DFT results

Calculations on Si-precovered Ru(0001) (15.7 Si per nm²) with adsorbed SiCl (1.02 nm² surface supercell) with RPBE//rev-vdW-DF2 (remark: the same calculation in rev-vdW-DF2 missed its lab check on clean surfaces; the layer is metastable) yield a formation energy (against SiH4(g), HCl(g) and H2(g)) of -1.25 eV and a change in adsorption energy from the clean surface (positive if weaker) of 0.85 eV.